Calculated properties

SrMgPdAg (R3m) / SevenNet-l3i5 (machine-learned potential) / ΔHf -0.4 eV per atom
hafnium tantalum carbide HfTa₄C₅ (I4/mmm, No. 139), (001) face, thickness t = 11.2 Å / GAM / E_vac − EF 3.5 eV
Mg4Rh2Ag3 (P-3m1), (10-10) surface, 11.5 Å film / mBEEF / E_vac − EF 4.1 eV
MgSc₂Pd₃ intermetallic (P-3m1, No. 164), (10-10) face, thickness t = 11.9 Å / vdW-DF3-opt1 / density of states N(E) averaged over approximately EF ± 0.2 eV 0.619 states/eV per atom